{"formula": "a-InGaZnO (In:Ga:Zn = 4:2:3)", "case": "Zn atom (bonded to 4 O at 1.92 to 2.03 Å), melt-quench model no. 2, without defects", "xc": "r2SCAN with semicore states", "remark": "such values missed their lab check; a learned potential made the glass", "quadrupole coupling C_Q of ⁶⁷Zn [MHz]": 17.0}
{"formula": "an isolated pair of neutral Ne and Ni atoms", "case": "lowest electronic state found, classical scattering by the repulsive part of the potential, by centre-of-mass energy", "xc": "scalar-relativistic CCSD(T)", "remark": "not checked against measurements; less sure, as one determinant describes the pair poorly", "momentum-transfer cross section (at 100 eV) [Å²]": 2.50, "momentum-transfer cross section (at 300 eV) [Å²]": 1.42, "momentum-transfer cross section (at 1000 eV) [Å²]": 0.678, "momentum-transfer cross section (at 3000 eV) [Å²]": 0.315}
{"formula": "adsorbate-free Ru(0001)", "case": "Si atom (bonded to N and 3 C) of intact adsorbed SiMe3(NEt2), coverage 0.99 × 10¹⁴ cm⁻²", "xc": "PBEsol ΔSCF on r2SCAN+rVV10 geometries", "remark": "not checked against measurements; the hole is probably overscreened in this small cell", "core-level Si 2p3/2 binding-energy shift (relative to Si bonded to N and 3 C in gaseous SiMe3(NEt2), after adding the adsorbate-free surface's work function) [eV]": 0.39}
{"formula": "tungsten monocarbide (WC)", "sg": "#187", "case": "random distribution of tungsten vacancies, mean over directions with stationary atoms, defect-to-lattice-site ratio 5.9:100, or 12% of the tungsten positions", "xc": "LDA + Kubo-Greenwood on PBEsol geometries", "remark": "not checked against measurements; some light atoms bonded to each other", "residual resistivity [μΩ cm]": 262, "residual resistivity per defect concentration [μΩ cm per % of sites]": 45}
{"formula": "wurtzite AlN alloyed with Sc at 25% of the cation sites", "case": "cell and ions relaxed to zero stress, single Al36Sc12N48 SQS cell", "xc": "r2SCAN+rVV10", "remark": "this method missed its lab check", "electromechanical coupling kt² [%]": 16.1}
{"formula": "the gas-phase abstraction VOCl3 + H → VOCl2 + HCl", "xc": "transition-state theory with Eckart tunneling on PBE0-D3(BJ)//ωB97X-D3(BJ)", "remark": "not checked against measurements; a lower saddle may exist", "log10 of the rate constant in cm³ molecule⁻¹ s⁻¹ (100 °C, high-pressure limit)": -10.9, "log10 of the rate constant in cm³ molecule⁻¹ s⁻¹ (200 °C, high-pressure limit)": -10.6, "log10 of the rate constant in cm³ molecule⁻¹ s⁻¹ (300 °C, high-pressure limit)": -10.4, "log10 of the rate constant in cm³ molecule⁻¹ s⁻¹ (400 °C, high-pressure limit)": -10.3}
{"formula": "amorphous Si3N4 with 4.3 NH2 and 4.3 NH per nm²", "case": "surface N atom (bonded to H and Si, and to Hf of the adsorbate; 0.8 Å below the adsorbate-free surface's top heavy atom) beside the adsorbed product of the step N-H* + Hf(NMe2)4 → N-Hf(NMe2)3* + HNMe2, coverage 0.86 per nm²", "xc": "r2SCAN ΔSCF on r2SCAN+rVV10 geometries", "remark": "its lab check passed, but had no case like this; one small patch, and a learned potential made the glass; the surface is metastable, as it has a lower form; the product may have lower forms", "core-level N 1s binding energy (from the vacuum level of the adsorbate-free surface, calibrated to one measured line) [eV]": 401.10, "core-level N 1s binding-energy shift (relative to the substrate's own line) [eV]": 0.09, "initial-state part of the N 1s shift (relative to the substrate's own line) [eV]": 0.05, "final-state (screening) part of the N 1s shift (relative to the substrate's own line) [eV]": 0.04}
{"formula": "the reaction Al(CH3)ClF* → Al(CH3)Cl* + F* on Al-terminated RuAl(100)", "xc": "rev-vdW-DF2", "remark": "this method missed its lab check", "activation barrier from the adsorbed reactant [eV]": 1.00, "energy of the transition state relative to the gas-phase reactant [eV]": -1.32}